Ti$_2$Os (I4/mmm) was studied in r²SCAN, where its shear modulus equals 99 GPa and its Young's modulus equals 253 GPa.

Within r²SCAN, MnFe$_3$Al$_4$ (I4/mmm) is found to have a shear modulus of 57 GPa and a Young's modulus of 148 GPa.

Within r²SCAN, Ca2ZnGa (Pmc21) is found to have a shear modulus of 20 GPa and a Young's modulus of 52 GPa.

MnTcO$_5$ (I$\bar{4}$) was studied in r²SCAN, where its shear modulus equals 29 GPa and its Young's modulus equals 65 GPa.

Co$_3$Cu$_4$ (I4/mmm) was studied in r²SCAN, where its shear modulus equals 73 GPa and its Young's modulus equals 194 GPa.

Bi$_2$In$_3$O$_5$F$_5$ (P$\bar{1}$) was studied in r²SCAN, where its shear modulus equals 42 GPa and its Young's modulus equals 111 GPa.

Within r²SCAN, NbMoC (P4/nmm) is found to have a shear modulus of 150 GPa and a Young's modulus of 380 GPa.

Within r2SCAN+rVV10, the cesium copper gallium arsenide Cs2CuGaAs2 (P42/m) is found to have a shear modulus of 8 GPa and a Young's modulus of 21 GPa.

Within r²SCAN, La$_3$GeC (Pnma) is found to have a shear modulus of 26 GPa and a Young's modulus of 68 GPa.

Within r²SCAN, Ta$_6$WN$_7$ (P$\bar{6}$) is found to have a shear modulus of 255 GPa and a Young's modulus of 622 GPa.

Within r²SCAN, HfPtGe (P6$_3$mc) is found to have a shear modulus of 66 GPa and a Young's modulus of 173 GPa.

Hf$_9$Si$_8$N$_{16}$ (P31m) was studied in r²SCAN, where its shear modulus equals 90 GPa and its Young's modulus equals 231 GPa.

4H-ZnS was studied in r²SCAN, where its shear modulus equals 36 GPa and its Young's modulus equals 93 GPa. When ZnS (phase not stated) is measured, the Young's modulus is 74 GPa. When ZnS (sphalerite, F-43m) is measured, the shear modulus is 31.5 GPa (298 K).

Pt$_5$Au$_4$B (Cmcm) was studied in r²SCAN, where its shear modulus equals 27 GPa and its Young's modulus equals 78 GPa.

Within r²SCAN, Hf$_5$Ge$_3$B (P6$_3$/mcm) is found to have a shear modulus of 102 GPa and a Young's modulus of 249 GPa.

Within r²SCAN, NaTi$_2$W$_4$Bi$_2$ (I4/mmm) is found to have a shear modulus of 33 GPa and a Young's modulus of 89 GPa.